We ran r2SCAN+U on Cs4KLiFe2F12 (R-3m, rhombohedral) and found that its mean atomic volume is 18 Å^3/atom.
When NiRuBe2 (Fm-3m, cubic) is calculated with DFT-r2SCAN, the heat of formation is -0.3 eV atom⁻¹.
We ran DFT-r2SCAN on V3BrCl5 (P31m, trigonal) and found that its largest atom-resolved magnetic moment is 2.45 Bohr magnetons, its magnetic polarization J is 0.00 T and its E(lowest non-FM order) − E(FM) is -42 meV per magnetic atom.
When ReNF (Pca21, orthorhombic) (no spin) is calculated with DFT-r2SCAN, the bulk modulus K is 193 GPa.
When NaCo(CO3)2 (R-3, rhombohedral) (no spin) is calculated with DFT-r2SCAN, the theoretical density is 3.49 g cm⁻³ and the cohesive energy is 5.35 eV atom⁻¹.
When NaTl2CrCl6 (P-3m1, trigonal) is calculated with r2SCAN+U, the mean atomic volume is 28 Å^3/atom.
When LiCuS (Fddd, orthorhombic) is calculated with DFT-r2SCAN, the theoretical density is 3.40 g cm⁻³, the E_compound − E_competing phases is 24 meV/atom and the cohesive energy is 3.65 eV atom⁻¹.
When LiSi2BO6 (C2) (temperature: 1200) is calculated with PET-MAD, the mean CLTE, 300 K to 1200 K (MD, universal potential) is 9.5 ppm/K.
We ran DFT-r2SCAN on Ba2IBrF2 (P4mm, tetragonal) and found that its theoretical density is 5.17 g cm⁻³, its E_compound − E_competing phases is 7 meV/atom and its cohesive energy is 4.72 eV atom⁻¹.
We ran DFT-r2SCAN on Ag2HgSnTe4 (I-42m, tetragonal) and found that its heat of formation is -0.2 eV atom⁻¹.
We ran r2SCAN+rVV10 on KUS2 (R-3m, rhombohedral) (remark: the magnetic order is undecided) and found that its magnetization M is 0.8 μ_B/atom.
When Lu2Mo3O12 (Fmm2) is calculated with r2SCAN+D4, the theoretical density is 5.18 g cm⁻³ and the E_compound − E_competing phases is 91 meV/atom.
When Mn4BeB3 (Pm, monoclinic) is calculated with DFT-r2SCAN, the heat of formation is -0.3 eV atom⁻¹.
When TlBiF4 (P21/m) is calculated with a learned potential, harmonic, on a structure that the potential relaxed and DFT didn't, the lowest zone-center optical phonon frequency (MLIP, imaginary shown as negative) is -81 cm-1, the highest Γ-point phonon frequency without LO-TO splitting (machine-learning potential) is 410 cm-1, the MLIP-predicted frequency of the softest cell-doubling mode (negative for an unstable mode) is -76 cm-1, the most negative phonon frequency (MLIP, 0 if no imaginary modes) is -81 cm-1 and the maximum phonon frequency (machine-learning potential) is 421 cm-1.
When Tl4CdTe3 (Ibam, orthorhombic) is calculated with r2SCAN+rVV10, the heat of formation is -0.3 eV atom⁻¹.
We ran DFT-r2SCAN on K2WO4 (C2/m, monoclinic) and found that its theoretical density is 4.24 g cm⁻³, its E_compound − E_competing phases is -105 meV/atom and its cohesive energy is 5.38 eV atom⁻¹. In the lab, K2WO4 (C2/m) shows a density of 4.208 g/cm³ (monoclinic).
When Mg38O38S3 (P2, monoclinic) is calculated with r2SCAN+rVV10, the heat of formation is -2.9 eV atom⁻¹.
When Zn4CoO5 (P3m1) is calculated with r2SCAN+U, the spin polarisation of the current along its most favourable direction is 0.0 %, the maximal altermagnetic spin-splitting energy is 0.00 eV and the average altermagnetic spin splitting is 0.000 eV.
When Mo2IrB6 (Cmcm) is calculated with DFT-PBE, the mean atomic volume is 9 Å^3/atom.
We ran r2SCAN+rVV10 on Bi2CuO4 (I422) and found that its heat of formation is -1.0 eV atom⁻¹.
We ran DFT-r2SCAN on BaSr2Ag3P3 (P63/mmc) and found that its magnetization M is 0.0 μ_B/atom.
We ran DFT-r2SCAN on NaBeAs (I41md, tetragonal) (no spin) and found that its heat of formation is -0.4 eV atom⁻¹.
We ran r2SCAN+rVV10 on AcRhSi (P4/nmm) and found that its heat of formation is -0.9 eV atom⁻¹.
When ScFe2Si2 (I4/mmm, tetragonal) is calculated with DFT-PBE, the magnetization M is 0.0 μ_B/atom.
When FeIrS4 (P21/c, monoclinic) is calculated with DFT-r2SCAN, the mean atomic volume is 14 Å^3/atom.
We ran r2SCAN+rVV10 on KN3 (P4/mmm, tetragonal) and found that its heat of formation is -0.2 eV atom⁻¹. Experiment gives KN3 (I4/mcm) a formation enthalpy of -1.4 kJ/mol (298 K).
When VNiB (Cmcm, orthorhombic) is calculated with DFT-r2SCAN, the bulk modulus K is 262 GPa.
We ran DFT-PBE on CoPdP (P-62m) and found that its heat of formation is -0.5 eV atom⁻¹.
When TlNbOBr4 (C2, monoclinic) is calculated with vdW-DF3-opt2, the magnetization M is 0.0 μ_B/atom.
When Gd5Rh3 (P63/mcm, hexagonal) is calculated with DFT-r2SCAN, the mean atomic volume is 24 Å^3/atom.
We ran DFT-PBE on PbBe(OH)4 (P21) (compare: mixture) and found that its equilibrium volume V0 (GGA-PBE) is 9.92 Å^3/atom and its formation energy (DFT-PBE) is -1.342 eV atom⁻¹.
When ZnNi4O5 (R3m, rhombohedral) is calculated with r2SCAN+U, the theoretical density is 6.54 g cm⁻³ and the total DOS at the Fermi energy is 0.061 per eV per atom.